First-principles data

orthorhombic Ir₂Sr₃O₇ (space group Ccce), neutral vacancy on the O sublattice (site 1 of 3), pure-element reservoirs, 48-atom supercell by r2SCAN => energy of formation 4.01 eV
Ge5SiN8 (space group I-4), neutral O interstitial, 28-atom cell, from the pure elements by MACE-MPA-0+D3(BJ) (machine-learned potential) => energy of formation 1.24 eV
orthorhombic TiScN₂ (space group Pmmn), neutral vacancy on the Ti sublattice, pure-element reservoirs, 32-atom supercell by PET-OMat-S (machine-learned potential) => energy of formation 4.40 eV
MgZn3O4 (space group P3m1), neutral Li interstitial, 32-atom cell, from the pure elements by PBEsol => energy of formation 0.16 eV
trigonal Al₂Zr₄CN (space group P3̄m1), neutral vacancy on the N sublattice, pure-element reservoirs, 32-atom supercell by SevenNet-l3i5 (machine-learned potential) => energy of formation 3.68 eV
rhombohedral potassium niobium oxide (space group R3m), neutral vacancy on the O sublattice, pure-element reservoirs, 35-atom supercell by LDA (remark: doubtful: it includes the strain energy of another functional's geometry) => energy of formation 4.99 eV
monoclinic AlGa₂In₂As₅ (space group Cm), neutral vacancy on the Ga sublattice (site 2 of 2), pure-element reservoirs, 30-atom supercell by PBEsol (remark: doubtful) => energy of formation 2.93 eV
trigonal Mo₄SSe₇ (space group P3m1), neutral vacancy on the Mo sublattice (site 1 of 4), pure-element reservoirs, 36-atom supercell by PBE+D3(BJ) => energy of formation 5.72 eV
hexagonal Sc₃YB₈ (space group P6/mmm), neutral vacancy on the Sc sublattice, pure-element reservoirs, 24-atom supercell by r2SCAN => energy of formation 5.19 eV
orthorhombic Cd₄S₃Se (space group Pmm2), neutral vacancy on the Cd sublattice (next to 4 S), pure-element reservoirs, 32-atom supercell by LDA (remark: doubtful: it includes the strain energy of another functional's geometry) => energy of formation 4.12 eV
trigonal MoW₂ (space group P3̄m1), neutral vacancy on the W sublattice, Mo-rich case, periodic cell with 27 atoms by PBE => energy of formation 3.15 eV
CuPt-ordered Ga2AsSb (space group R3m), neutral Sb vacancy, 28-atom cell, from the pure elements by PET-OMAD-S (machine-learned potential) => energy of formation 2.06 eV
cubic ZrRbCsCl₆ (space group F4̄3m), neutral vacancy on the Rb sublattice, pure-element reservoirs, 36-atom supercell by PBEsol (remark: doubtful: it includes the strain energy of another functional's geometry) => energy of formation 5.40 eV
orthorhombic W₃Ge₂Si₄ (space group Fmm2), neutral vacancy on the Ge sublattice, pure-element reservoirs, 27-atom supercell by PET-OMAD-S (machine-learned potential) => energy of formation 1.72 eV
rhombohedral silver hydrogen fluoride (space group R3̄m), neutral vacancy on the Ag sublattice, pure-element reservoirs, 52-atom supercell by PBE => energy of formation 0.60 eV
CsTeSeO6 (space group Imma), neutral Cs vacancy, 36-atom cell, from the pure elements by PBEsol (remark: doubtful: it includes the strain energy of another functional's geometry) => energy of formation 5.02 eV